First-principles data

Task: estimate the r²SCAN+rVV10 with HSE06 band edges result for the Li_Zn defect in tetragonal ordered Cd0.5Zn0.5Se [P-4m2] (in the growth environment that most promotes this defect).
Answer: energy of formation for net charge +1 with the electron chemical potential at the VBM 1.53 eV, energy of formation for net charge 0 with the electron chemical potential at the VBM 0.97 eV and energy of formation for net charge -1 with the electron chemical potential at the VBM 1.06 eV

Task: estimate the DD-RSH-CAM result for the Si_Ga defect in triclinic ordered In0.5Ga1.5O3 [P-1] (2i position, fractional coordinates 0.11, 0.17, 0.71).
Answer: (+/0) donor level above the valence band 5.19 eV and (+/0) donor level below the conduction band 0.03 eV

Q: What does r2SCAN give for the (101) ThCr2Si2-type BaZn2P2 surface (terminated by P over Zn)?
A: The surface energy σ is 0.72 J/m^2.

Q: What does r2SCAN give for the (0001) rhombohedral Zr3O surface [R32] (terminated by O over 3 Zr)?
A: The work function is 3.92 eV.

Task: estimate the r2SCAN result for the (100) cubic Nd4MgIr surface [F-43m] (terminated by a half-occupied layer of Mg over Nd).
Answer: work function 3.10 eV

Task: estimate the r²SCAN+rVV10 result for a neutral Mo vacancy in 2H-MoS2 [P63/mmc] (Mo-rich).
Answer: unrelaxed defect formation energy 7.62 eV and Δμ_tot 0.0 Bohr magnetons

Task: estimate the r2SCAN result for the (001) tetragonal Fe7Ir surface [P4/mmm] (terminated by 2 Fe over 2 Fe and FeIr and, on the other side, terminated by 2 Fe over FeIr).
Answer: averaged surface energy E_surf 2.53 J/m^2 and half the trace of the mean surface stress tensor (tensile positive) 1.8 N/m

Q: What does HSE06 give for In on Ga's site next to a vacancy of N in wurtzite GaN [P63mc]?
A: The binding energy ((In_Ga-V_N)[3+] formed from In_Ga[0] + V_N[3+], > 0 is attractive) is 0.04 eV, the binding energy ((In_Ga-V_N)[2+] formed from In_Ga[0] + V_N[2+], > 0 is attractive) is 0.47 eV, the binding energy ((In_Ga-V_N)[+] formed from In_Ga[0] + V_N[+], > 0 is attractive) is 0.78 eV and the binding energy ((In_Ga-V_N)[0] formed from In_Ga[0] + V_N[0], > 0 is attractive) is 0.83 eV.

Q: What does r²SCAN+rVV10 give for the (110) surface of Ba2Ca2BiSbS [I4mm] (ending in half a plane of Ca over Ba2BiSbS, from the bulk band edges)?
A: The electron affinity is 1.90 eV.

Task: estimate the r2SCAN result for the Ge–Y exchange defect in orthorhombic YGe3 [Cmcm] (charge: 0) (remark: ends as another defect, in which an exchanged atom lies far from the site that it was given).
Answer: ΔE for site exchange of a nearby atom pair 2.79 eV

Q: What does r²SCAN with HSE06 band edges give for the In_Cd defect in orthorhombic K2CdO2 [Pbcn] (in the growth environment that most promotes this defect) (remark: further charges may be stable)?
A: The energy of formation for net charge +1 with the electron chemical potential at the VBM is -1.72 eV.

Q: What does r2SCAN give for the (0001) surface of WNiP2 [P63/mmc] (ending in half a plane of Ni over P)?
A: The Δz of surface Ni (positive away from the slab center) is -0.26 Å.

Q: What does r²SCAN with HSE06 band edges give for the N_O defect in alpha-Ga4GeO8 (4i position, fractional coordinates 0.11, 0, 0.7)?
A: The unpaired electron count at charge +1 is 0.00, the unpaired electron count at charge 0 is 1 and the unpaired electron count at charge -1 is 0.00.

Q: What does r2SCAN give for stannite CuZn2InSe4?
A: The cell volume per atom is 23.6 Å^3/atom.

Task: estimate the r2SCAN result for the (110) monoclinic Sr2Ag2Sn surface [C2/c] (terminated by a half-occupied layer of Sr over Ag).
Answer: work function 2.06 eV

Q: What does r2SCAN give for the (101) tetragonal Mg4Rh3Cu surface [I4/mmm] (terminated by Cu over Mg)?
A: The work function is 4.13 eV.